Hf3NbSi6As2 [C2/m] by DFT-r2SCAN -> computed band gap 0.00 eV
Pt4Pb [P4/m] by DFT-PBEsol -> volume 16.5 Å³ per atom
FeSi-type RuSi [P213], (111) surface by DFT-r2SCAN (remark: may be polar) -> surface energy 2.47 J/m²
HgBe₇Te₈ [#8] by r²SCAN+rVV10 -> volume 23.9 Å³ per atom
As₂₃Se₂S₂₄Br₂₃ (100) surface [#1] by r²SCAN+rVV10 -> surface energy 0.17 J/m²
Sc₅GeSe₅ [#12] by DFT-r2SCAN -> net moment 0.00 μB per atom
CsAgZrTe₂S [#11] by r²SCAN+rVV10 -> shear modulus 20 GPa, Young's modulus 49 GPa
Ba₂PaAs₃ [#12], elements: metals by r²SCAN+rVV10 -> energy of the cheapest swap of two unlike atoms 0.65 eV
Ag3SbSe2S2 [C2] by DD-RSH-CAM with spin-orbit coupling -> computed excess of the least direct gap over the band gap by DD-RSH-CAM 0.00 eV
Ta2W7 [Im-3m], no spin by DFT-r2SCAN -> energy of formation -0.09 eV per atom
ScNiB₂ [#63] by DFT-r2SCAN -> volume 10.1 Å³ per atom
SiOS₃ [#144], N_{O} by the study of a defect (r²SCAN+rVV10, along one configuration coordinate) (remark: relaxed again to a volume 9% smaller than its try's) -> width of the defect's emission band at half its height, at 300 K 0.46 eV, defect's Huang-Rhys factor 12.8